Calculated properties

Within RPBE, L10 PdCd (remark: not checked against measurements) is found to have a (ħω_p,a)² of 35.2 eV² and a squared Drude plasma frequency (ħω_p)² along c of 65.1 eV².